rutile TiO2 in P42/mnm, vacancy of Ti, net spin 2 μB at charge 0 and 1 μB at charge -1; r²SCAN (remark: one charge is never the lowest (negative U); one vibration describes it poorly; depends on the cell's size; from an extrapolated curve; such values missed their lab check); Huang–Rhys factor for lattice relaxation after the charge-state change -1 → 0, evaluated in charge state 0 53
OH-terminated α-cristobalite SiO2(101) with 4.9 OH nm⁻² as single silanols, reaction O-Sn(NMe2)2(OH)* + H2O → O-Sn(NMe2)(OH)2* + HNMe2 (co-reactant's ligand exchange; following O-H* + Sn(NMe2)4 → O-Sn(NMe2)3* + HNMe2 and then O-Sn(NMe2)3* + H2O → O-Sn(NMe2)2(OH)* + HNMe2; the grafted Sn is bonded to one O of the surface), periodic cell with a 1.63 nm² cross section; r2SCAN+rVV10 (remark: not checked against measurements); adsorption energy prior to reaction (negative values indicate binding) -0.83 eV; ΔE_rxn (separated reactants → separated products) -0.19 eV; ΔE (separated reactants → adsorbed products, before desorption) -1.47 eV; desorption energy E_des of the gaseous product 1.28 eV
amorphous InGaZnO4 with 6.9 OH per nm², band of the Al-O stretch of OH bonded to Al and In (2 modes per cell) at the reacting site before the step O-H* + O-AlMe2* → (O)2AlMe* + CH4 (earlier: AlMe3 monomer binds at O-H and loses Me as CH4), 1.2 nm² cell; rev-vdW-DF2 (remark: one small patch, and a learned potential made the glass); average length of the stretching bonds 1.878 Å
a Ge dangling bond (backed by two Ge and one O) near the interface of SiO2 on Ge(001), 0.6 Å into the Ge from interface 1, total charge 0, reaction: Ge• + HCl → Ge-Cl + H; RPBE (remark: one path at one site in one model; a route with other bond changes is lower; the released atom ends up bonded, not free; an end point may not be fully relaxed; may include a change elsewhere in the stack; more than one step, with one saddle converged; the path dips below its start; not checked against measurements); forward energy barrier 1.02 eV
amorphous In-Zn mixed oxide with a molar In-to-Zn ratio of 1:5, Zn atom (bonded to 5 O; to 4 O without the defect; 2.91 Å from the defect) at an O vacancy (charge +2; the missing O was bonded to 4 Zn; nearest metals Zn at 1.7 Å, Zn at 2.4 Å, Zn at 2.7 Å, Zn at 2.9 Å and In at 3.1 Å); LAK on r2SCAN geometries (remark: such values missed their lab check; a learned potential made the glass; includes a lasting rearrangement of the glass); ⁶⁷Zn quadrupole coupling C_Q (eQV_zz/h) 14.7 MHz
5-atom Ti cluster on the bare GaN(10-10) surface, most stable structure located, not reacted with the substrate; r2SCAN+rVV10 (remark: this method missed its lab check; rests on an intact structure that is metastable against reacting with the surface); formation energy per atom with respect to bulk metal 0.52 eV; average binding energy per atom of the supported cluster, free-atom reference (positive = bound) 4.35 eV; energy required to break up into separate 3- and 2-atom clusters on the surface -0.83 eV
hydroxylated α-Al2O3 (0001) facet with bridge-bonded OH at a surface concentration of 15.3/nm², Al atom (bonded to 3 O and Al of the surface) of the adsorbed product of the step O-H* + (O)2AlEt* → (O)3Al* + C2H6 (earlier: AlEt3 monomer binds at O-H and loses Et as C2H6, then the grafted group loses Et as C2H6 to another O-H), areal coverage of 0.73 per square nanometer; HSE06 ΔSCF on r2SCAN+rVV10 geometries (remark: not checked against measurements; the product may have lower forms); shift in Al 2p3/2 binding energy from that of Al bonded to 3 C in triethylaluminium vapour -1.51 eV
gas-phase formation of Ta(CH3CH2O)Cl4 and HCl from TaCl5 and CH3CH2OH by protonolysis; CCSD(T)//ωB97X-D3(BJ) (remark: the same calculation in ωB97M-V missed its lab check on activation energies; its basis overbinds saddles with such heavy atoms, so the barrier is probably too low); enthalpic barrier at 298 K from infinitely separated reactants along the singlet reaction path -20.0 kJ/mol
O vacancy near the interface of SiO2 on polar 4H-SiC surfaces, 1.2 Å into the amorphous SiO2 from interface 2, the C face, (000-1), of 4H-SiC against SiO2, total charge 0, reaction: among the atoms of Si-Si + H2, a step that breaks H-H and forms Si-H and Si-H; r²SCAN (remark: one path at one site in one model; a more direct path may be much lower; not checked against measurements); forward energy barrier 0.82 eV; back-reaction barrier, Eb,rev 2.84 eV
amorphous Ga-Zn mixed oxide with a molar Ga-to-Zn ratio of 1:1, O atom (bonded to 1 Ga and 2 Zn; to 1 Ga and 3 Zn without the defect; 2.42 Å from the defect) at interstitial H (charge -1; as a hydroxyl; nearest metals Zn at 2.3 Å, Zn at 2.4 Å, Ga at 2.6 Å, Zn at 2.9 Å and Ga at 2.9 Å); HSE06 on r2SCAN geometries (remark: such values missed their lab check; a learned potential made the glass; metals trap two of the electrons; includes a lasting rearrangement of the glass); C_Q(¹⁷O) 5.67 MHz
amorphous In-Zn mixed oxide with a molar In-to-Zn ratio of 2:1, In atom (bonded to 5 O; 2.66 Å from the defect) at interstitial H (charge +1; as a hydroxyl; nearest metals Zn at 2.5 Å, In at 2.6 Å, In at 2.7 Å, In at 3.1 Å and Zn at 3.1 Å); HSE06 on r2SCAN geometries (remark: such values missed their lab check, which had only other elements; a learned potential made the glass; includes a lasting rearrangement of the glass); ¹¹⁵In quadrupolar coupling constant C_Q 224 MHz
B4 ZnO, V_Zn–Ag_Zn pair, charge -2, spin 1/2, about Cs symmetry, nucleus: O with 4 Zn at 1.95 to 1.98 Å, 4.75 Å from the atom with the most spin, mean of 2 alike; HSE (remark: rough, as it's sensitive to the k-mesh); isotropic ¹⁷O hyperfine constant A_iso -2.37 MHz; axial component of the ¹⁷O hyperfine tensor, (A∥ − A_iso)/2 -1.46 MHz
amorphous In-Ga mixed oxide with a molar In-to-Ga ratio of 3:1, O atom (bonded to 4 In; 3.51 Å from the defect) at an O vacancy (charge 0; the missing O was bonded to 2 In and 2 Ga; nearest metals Ga at 1.5 Å, Ga at 1.7 Å, In at 2.5 Å, In at 2.7 Å and In at 3.6 Å); HSE06 on r2SCAN geometries (remark: such values missed their lab check; a learned potential made the glass); C_Q(¹⁷O) -1.67 MHz
clean AlN(0001) (2×2) Al-adatom surface, neutral Sb atom on N's site, periodic cell with a 1.00 nm² cross section; HSE06-D3(BJ)//r2SCAN+rVV10 (remark: includes a rearrangement of the surface; its k-points omit Γ, so the gap may be too wide); calculated Eg of the slab (surface states included), Sb in the sixth atomic layer 1.84 eV; highest occupied level of the slab (with Sb in the sixth atomic layer, relative to vacuum) -4.60 eV; lowest unoccupied level of the slab (with Sb in the sixth atomic layer, relative to vacuum) -2.76 eV
bare NiSi(010), in the setting Pnma, whose b is the shortest axis, C atom (bonded to 3 H and Al; one of 2 alike) of intact adsorbed AlHMe2, coverage 0.89 per nm²; r2SCAN on r2SCAN+rVV10 geometries (remark: the thin slab distorts; the surface is metastable, as it has a lower form; partly dissociated, with a bond stretched by over 18%; at best metastable, as a reacted form is lower); Q_Bader of C (ground state) -0.62 e; C Bader charge (core-hole state, incl. hole charge) -1.35 e; extra electrons in the adsorbate's Bader volumes with the core hole relative to the ground state (overestimate of charge transfer) 0.34; initial-state C 1s CLS range over like atoms (max − min) 0.08 eV
pristine Cu(111), surface Cu atom (bonded to 9 Cu, and to N of the adsorbate; 0.2 Å above the adsorbate-free surface's top heavy atom) beside intact adsorbed Ge(NMe2)4, areal coverage of 1.14 per square nanometer; RPBE ΔSCF on r2SCAN+rVV10 geometries (remark: its lab check passed, but had no case like this); BE(Cu 2p3/2) relative to the Fermi edge with single-line experimental calibration 932.42 eV; Cu 2p3/2 binding energy shift relative to the substrate peak -0.39 eV
clean TiN(100) surface, surface N atom (bonded to 5 Ti, and to Al of the adsorbate; level with the adsorbate-free surface's top heavy atom) beside the adsorbed product of the step AlMe3 → AlMe2* + Me*, areal coverage of 0.86 per square nanometer; r2SCAN+rVV10 (remark: the program warned about the relaxation's electronic state; the product may have lower forms); length of the shortest nitrogen–titanium bond 2.10 Å; max. N-Ti bond distance 2.24 Å; interatomic distance of the N-Al bond (substrate to adsorbate) 1.92 Å
hexagonal SiC (4H, P6₃mc) with 3.0×10²¹ Ti atoms/cm³ occupying 6.25% of the C positions, periodic supercell, dopant charge state q = 0, k site next to 4 Si, undoped r2SCAN cell parameters, site point group Cs, SOC not included; HSE06 on r2SCAN geometries (remark: not checked against measurements; the structure may be peculiar to so small a cell); number of free carriers per dopant atom in the host bands 0.00; calculated Eg between filled and empty bands (doped supercell, sampled k-points) 0.619 eV
gaseous PdCpH, name: (cyclopentadienyl)hydridopalladium; ωB97X-D3(BJ); net Hirshfeld charge on the Pd atom 0.50 e; q_Hirshfeld(Cp) -0.35 e; Hirshfeld charge of the monatomic H ligand on the Pd center -0.15 e
cubic InP in F-43m, #216, As_In, charge +1, spin 1/2, about Td symmetry, nucleus: As with 4 P at 2.45 to 2.47 Å, part of the defect, 2.45 Å from the atom with the most spin; HSE (remark: the isotropic part lacks core polarization; in a test radical the isotropic part was over 25% off the all-electron value); ⁷⁵As isotropic hyperfine coupling constant a_iso 3176 MHz; b(⁷⁵As) (anisotropic hf term, A∥ = a + 2b) 0.00 MHz
SiO2/Si(001) interface, Si atom (bonded to 1 O at 1.63 Å, 1 F at 1.77 Å and 2 Si at 2.32 Å; bonded to the added F; 1.1 Å into the Si from the interface) at a regular Si-Si bond with added F (charge +1; 0.2 Å into the amorphous SiO2 from the interface) in a stack; r2SCAN ΔSCF on HSE06 geometries (remark: atoms' shifts narrowly missed their lab check; one small model of the interface; the frozen core made Si's shifts 12% too large in test molecules); Si 2p CLS vs. the average BE inside defect-free Si 2.91 eV
4H-SiC in P63mc, #186, O_i–Si_C pair, polytype: 4H, defect charge: -1, total spin: 1/2, C site: hexagonal, approx. defect point group: Cs; DD-PBE0 on HSE06 geometries (remark: this charge is never the stable one); total carbon spin population 0.21 electrons; total oxygen spin population 0.14 electrons; total silicon spin population 0.65 electrons
MoI4 on Si-terminated Mo3Si(110) with 17.7 Mo atoms per nm² preadsorbed, simulation cell of 1.35 nm² in the surface plane; optB88-vdW//rev-vdW-DF2 (remark: the same calculation in rev-vdW-DF2 missed its lab check on clean surfaces; an adsorbed state may be short-lived; it may split as it lands); adsorption energy E_ads (negative = bound) -7.21 eV
an O vacancy in amorphous In-Ti oxide (In:Ti = 5:1); DD-PBE0 (remark: a learned potential made the glass; not checked against measurements; single trapped electrons weren't searched, and may be lower in hybrids; leaves out sites that trap nothing; some of its traps are shallow in r2SCAN, and may ionise in a larger cell); spread (1σ) of the +2/0 defect transition level over sites 0.35 eV; standard deviation of the (+2/0) charge transition level over sites, after any downhill hop in each charge state 0.32 eV; standard deviation among sites of the +2/0 charge transition level, both charge states confined to one site 0.41 eV
Al(CH3CH(CH2)CH3)(N(CH3)2) adsorbed on Al-terminated D023-ZrAl3(110); rev-vdW-DF2; d_min(Al–Zr), adsorbate Al to surface Zr 2.84 Å; minimum Al-Al bond length between adsorbate and surface 2.85 Å; d_min(N–Al), adsorbate N to surface Al 2.00 Å; Al–C bond length in the adsorbate 2.00 Å; longest C-C bond length in the adsorbate 1.54 Å; Al–N bond length in the adsorbate 1.99 Å
amorphous phase of In-Ga-Zn-O with 1:1:2 cation stoichiometry, O atom (neighbours Ga at 1.98 Å (which has 4 O), In at 2.06 Å (6 O), In at 2.09 Å (5 O); 2.55 Å from the defect) at interstitial H (charge -1; as H on metal; nearest metals Zn at 1.6 Å, Ga at 1.7 Å, Ga at 3.5 Å, In at 3.5 Å and In at 3.6 Å); r²SCAN (remark: such values missed their lab check; a learned potential made the glass; usually not the lowest form at this charge); C_Q(¹⁷O) 4.86 MHz; EFG asymmetry parameter η 0.24
clean (0001) surface of β-Si3N4, F atom (in C2F2; bonded to C; F-C 1.35 Å) of reacted hexafluorobutadiene (split into C2F3 (on N and Si), C2F2 (on N and Si) and F (on Si)), areal coverage of 0.67 per square nanometer; r2SCAN ΔSCF on r2SCAN+rVV10 geometries (remark: not checked against measurements; the surface is metastable, as it has a lower form; other products may be lower); F 1s binding energy shift with respect to the F–C (1.35 Å) F of the free C4F6 molecule -1.69 eV; initial-state part of the F 1s shift (relative to F bonded to C in gaseous C4F6, F-C 1.35 Å) -0.40 eV; final-state (screening) part of the F 1s shift (relative to F bonded to C in gaseous C4F6, F-C 1.35 Å) -1.29 eV
bare Ru(0001) surface, band of the symmetric W-F stretch of F bonded to Ru and W (one mode per cell) at the reacting site after the step WF5* → WF4* + F* (earlier: WF6 dissociates at its bond to F), lateral cell size 1.0 nm²; rev-vdW-DF2 (remark: such values missed their lab check in r2SCAN+rVV10; the product may have lower forms); harmonic wavenumber 536 cm^-1
the reaction HCOOH* + Br* → HCOO* + HBr* on Mo(321) precovered with 6.3 Br per nm², 1.11 nm² cell; RPBE//rev-vdW-DF2 (remark: the layer rearranges into a higher form than its reference, and a lower one may exist); activation energy Ea (reference: reactants adsorbed separately) 1.40 eV; reverse barrier height, Eb,rev, from products at infinite separation on the surface 1.05 eV
m-HfO2, Nb_Hf–Ca_Hf pair, charge -2, spin 1/2, about C1 symmetry, nucleus: Hf with 7 O at 2.04 to 2.24 Å, 3.59 Å from the atom with the most spin; DD-PBE0 on HSE06 geometries (remark: hardly checked against measurements for such a metal; the isotropic part lacks core polarization); A_iso(¹⁷⁷Hf) 5.25 MHz; dipolar ¹⁷⁷Hf hyperfine coupling constant T (A∥ = a_iso + 2T) 0.25 MHz
amorphous organosilicate dielectric (SiCOH) containing one -CH3 group per silicon atom (simulated as Si22C22O33H66), reaction Si-O + H2S → Si-SH + H-O of one molecule with one Si-O bond, a single typical 1.62 Å bond between the attacked Si (bound to 3 O, 1 C) and the leaving O (bound to 2 Si, bond angle 148°); transition-state theory on r2SCAN+rVV10 (remark: not checked against measurements; the glass is a bond-switching model; rough, as the saddle's unstable mode wasn't resolved; no tunnelling or back reaction); log10 prefactor (s⁻¹, incl. ZPE term, 25 °C) 11.0; base-10 logarithm of the unimolecular rate constant in s⁻¹ for reaction of the pre-reactive complex at 400 °C -4.4; log₁₀ k_eff (effective rate per bond in s⁻¹, equilibrium with 1 bar gas, 400 °C) -8.7; log10 prefactor (s⁻¹, incl. ZPE term, 400 °C) 11.4; base-10 logarithm of the unimolecular rate constant in s⁻¹ for reaction of the pre-reactive complex at 900 °C 2.4; log₁₀ k_eff (effective rate per bond in s⁻¹, equilibrium with 1 bar gas, 900 °C) -2.7
the gas-phase protolysis SiF4 + H2O2 → SiF3OOH + HF; r2SCAN-D4//ωB97X-D3(BJ) (remark: the same calculation in ωB97M-V missed its lab check on activation energies); enthalpic barrier at 298 K from infinitely separated reactants along the singlet reaction path 99.2 kJ/mol